Simulation summary

compound & space group & system & method & remark & substitutional energy [eV] \\
\hline
hcp cadmium & - & substitutional Al impurity (Al_Cd), 1 in 36 & PET-MAD-S 1.6 (machine-learned potential) & - & 0.57 \\
NbReSi & P31m & As substituting for Si (6-fold site), 1 in 9 & PBEsol & doubtful: it includes the strain energy of another functional's geometry & 1.23 \\
W2MoGe2Si4 & Fmm2 & V substituting for W (next to 2 Ge and 8 Si), 1 in 6 & optB88-vdW & doubtful: it includes the strain energy of another functional's geometry & -0.44 \\
In2GaSb3 & Cm, #8 & Sb-site Te (Te_Sb) (next to 2 Ga and 2 In), 1 in 15 & PET-MAD-S 1.6 (machine-learned potential) & - & -0.23 \\